Ta₃W₃Li₄ (space group Amm2, orthorhombic)
functional: HSE06
remark: doubtful: the cell and its end members may not have kept one structure
energy of mixing from Ta3Li2 and W3Li2 in the I4/mmm structure: 48.56 meV/atom